monoclinic Mg5S4Se (#12)
functional: HSE06
volume: 18.1 Å³/atom